Simulation summary

compound  system  method  remark  result
α-alumina  vacancy–vacancy complex (V_O–V_O), total magnetic moment 1 μB for q = +3 and 0 μB for q = +2  DD-r2SCAN  one charge is never the lowest (negative U); the pair isn't bound at some charges  transition level above valence band (+3/+2) 3.89 eV; transition level below conduction band (+3/+2) 6.26 eV
α-Ga2O3 (R-3c) with H on 1.04% of the O sites (6.5×10²⁰ cm⁻³)  periodic array of neutral dopants, at the undoped r2SCAN lattice, no spin-orbit coupling  LAK on r2SCAN geometries  not checked against measurements  Fermi level above the conduction band edge (undoped host with as many electrons in rigid bands) 0.864 eV; density of states at the Fermi level (undoped host with as many electrons in rigid bands) 1.3e+21 per eV per cm³
amorphous SiO2 with a surface OH density of 4.1 nm⁻²  reaction O-H* + O-Ga(OH)2* → (O)2Ga(OH)* + H2O (condensation; following O-H* + GaMe3 → O-GaMe2* + CH4 and then O-GaMe2* + H2O → O-GaMe(OH)* + CH4 and then O-GaMe(OH)* + H2O → O-Ga(OH)2* + CH4; the grafted Ga is bonded to one O and one OH of the surface), cell area 1.45 nm²  r2SCAN+rVV10  one patch of a glass that a learned potential made  H-O distance at the transition state (a bond that the reaction forms) 1.31 Å; O-H distance at the transition state (a bond that the reaction breaks) 1.16 Å; Ga-O distance at the transition state (a bond that the reaction breaks) 1.90 Å; lower bound on the transition state's imaginary frequency 906 cm-1
BP:Si (F-43m, [Si] = 2.7×10²¹ cm⁻³, 6.25% of the B sublattice)  periodic dopants in charge state q = 0, undoped lattice parameters from r2SCAN, w/o SOC  LAK on r2SCAN geometries  not checked against measurements  dopant scattering potential for electrons (rms matrix element times cell volume, between states 1.39 Å⁻¹ apart and 0.10 eV from the band edge) 36 eV Å³
Al/Ru-terminated RuAl(110) with adsorbed cyclo-CH2CH2CHCHCH  -  RPBE//rev-vdW-DF2  the same calculation in rev-vdW-DF2 missed its lab check  formation energy (against CH4(g) and H2(g)) 5.49 eV
Si(OH)F2–OSi(OH)3 + H2O (aqueous Si–O cleavage assisted by NH3, SiO2 cluster model)  3 added explicit waters, c(etchant) = 1 mol/L, along the associative path  ωB97M-V/SMD//B3LYP-D4  this method missed its lab check  electronic energy of the reactant complex relative to the separated reactants -96.7 kJ/mol; electronic energy of the first transition state relative to the separated reactants (Si-O forms and H transfer) -62.6 kJ/mol; electronic energy of the intermediate relative to the separated reactants (adduct) -118.2 kJ/mol; electronic energy of the second transition state relative to the separated reactants (Si-O breaks) -52.3 kJ/mol; electronic energy of the product complex relative to the separated reactants -78.0 kJ/mol
clean monoclinic ZrO2(-111) surface  band of the antisymmetric C-H stretch of CH3 bonded to N (the higher in wavenumber of 2 such; one mode per cell) at the reacting site after the step SiMe3(NMe2) → SiMe3* + NMe2*, 1.3 nm² surface cell  r2SCAN+rVV10  the product may have lower forms  mean length of the stretching bonds 1.095 Å; Cartesian force constant between the bond's two atoms (along the bond) 29.2 eV/Å²
amorphous GaZnO_x (Ga/Zn = 1/5)  Zn atom (bonded to 4 O; 3.65 Å from the defect) at interstitial H (charge +1; as a hydroxyl; nearest metals Zn at 2.4 Å, Zn at 2.4 Å, Zn at 2.5 Å, Zn at 2.6 Å and Zn at 2.8 Å)  r2SCAN  such values missed their lab check; a learned potential made the glass; includes a lasting rearrangement of the glass  quadrupole coupling C_Q of ⁶⁷Zn -10.9 MHz; field-gradient asymmetry η 0.64
4H-polytype SiC(000-1) with a full layer of H, one on each top C atom  recoil ejection of Si from the surface, silicon at a depth of 1.70 Å from the slab's highest atom, attached through 4 Si–C bonds, recoiling perpendicularly outward, 0 K, 0.98 nm² cell  r2SCAN molecular dynamics  not checked against measurements; from the kinematics of one elastic head-on hit from behind, so not a sputtering threshold  minimum He ion energy to give the threshold recoil 39.7 eV; minimum Ne ion energy to give the threshold recoil 17.8 eV; minimum Ar ion energy to give the threshold recoil 17.9 eV; minimum Kr ion energy to give the threshold recoil 23.1 eV; minimum Xe ion energy to give the threshold recoil 29.9 eV; minimum electron energy to give the threshold recoil 188 keV
gaseous [ZnBr2]2  name: zinc dibromide dimer  binary-encounter-Bethe (BEB) theory on G0W0 levels//ωB97X-D3(BJ)  this method missed its lab check  peak total electron-impact ionization cross section 21.3 Å²
HfF4(-111)  reaction Hf* + 4 F* + 3 CH4(g) → Hf vacancy + HfF(CH3)3(g) + 3 HF(g) at a top Hf atom (originally bonded to 6 F), 1.78 nm² supercell  r2SCAN+rVV10  this method missed its lab check on which materials etch  overall reaction energy per atom removed 10.20 eV
C-type scandium oxide  Sc vacancy, Sc site, CN = 6 (O), d_avg = 2.12 Å, M = 0 μB (q = -1), 1 μB (q = -2), metastable at q = -2  DD-r2SCAN + one-dimensional multiphonon theory with HSE06 coupling  one charge is never the lowest (negative U); a lower electronic state was found; the carrier changes its orbital on the way; one vibration describes it poorly; other routes probably dominate; such values missed their lab check badly, and real capture can be far faster  direct multiphonon capture cross-section at 300 K (hole capture at charge -2) 2e-15 cm²